Computed values

a shorted capacitor of polar (Pca21) HfO2 (001) between Ti-ended TiN(111) electrodes, 8 cation planes thick, rock-salt TiN strained to fit the film, abrupt single-domain model, polarization counted from cubic fluorite, with 1 O added for each outermost cation at its top interface, polarized toward the top interface by TASK on r²SCAN+rVV10 geometries (remark: not checked against measurements) → out-of-plane internal field E_int in the film (positive if parallel to the polarization) -2.1 MV/cm